Formula, System, Functional, Remark, Result
N(CH3)2 adlayer on Al-terminated Al3Ta(110), periodic surface cell of 1.4 square nanometres, optB88-vdW//rev-vdW-DF2, "not checked against measurements; a forced packing, past saturation", "coverage-dependent average formation energy per adsorbate, θ = 6.5 nm⁻², relative to CH4, NH3 and H2 in the gas phase 1.52 eV"
OH* on Si-terminated tetragonal MoSi2(112), periodic surface cell of 1.24 square nanometres, RPBE//rev-vdW-DF2, not checked against measurements, "average formation energy per adsorbate with respect to H2O and H2 gases, 0.8 adsorbates/nm² -1.09 eV; average formation energy per adsorbate with respect to H2O and H2 gases, 3.2 adsorbates/nm² -1.04 eV; average formation energy per adsorbate with respect to H2O and H2 gases, 4.8 adsorbates/nm² -1.00 eV"